DFT results

When BaF<sub>7</sub>Zn<sub>2</sub> [P2<sub>1</sub>/c, #14] is calculated with r2SCAN meta-GGA, the 5p-projected electron count per Ba site in the occupied bands is 6.0, the Ba 5p-band center vs. E<sub>F</sub> (occupied states) is -9.10 eV, the 3d-projected electron count per Zn site in the occupied bands is 9.8, the Zn 3d-band center vs. E<sub>F</sub> (occupied states) is -3.98 eV, the 2p-projected electron count per F site in the occupied bands is 5.7 and the F 2p-band center vs. E<sub>F</sub> (occupied states) is -2.27 eV.